r2SCAN with HSE06 band edges predicts that Sc3Ir on amorphous HfO2 (remark: a learned potential made the glass; doubtful) has a p-type Schottky barrier of 4.486 eV.